Computed values

Si5CGe4 (space group I-4m2, tetragonal), at 3 GPa
functional: GGA-PBEsol
N(E) within ~0.2 eV of E_F: 0.090 states/eV per atom

In2GeO (space group R-3m, rhombohedral)
functional: AM05
calculated VBM–CBM gap: 0.0 eV

TeSe2 (space group C2, monoclinic), ε_[010] = -0.8%, uniaxial
functional: optPBE-vdW
remark: doubtful: it relaxed to a cell whose proportions differ from the given one's by over 8%
volume per atom: 30 Å³/atom

TaW2Nb (space group C2/m)
functional: GGA-PBEsol
calculated VBM–CBM gap: 0.0 eV

OsHCl6 (space group C2/m, monoclinic), at 2 GPa
functional: LDA
magnetic moment: 0.0 Bohr magnetons per atom

Ti5MoCo4 (space group P4/mmm, tetragonal), biaxially strained by +0.75% in the (110) plane
functional: GGA-PBEsol
volume per atom: 13 Å³/atom

Ti2Nb4Ni5Ru (space group I4mm)
functional: GGA-PBEsol
S-wave velocity of the polycrystalline material: 2.610 km/s
Debye temperature from elastic constants: 365.3 K

BiCuOTe (bismuth copper oxytelluride) (space group P4/nmm, tetragonal)
functional: LDA
volume per atom: 18 Å³/atom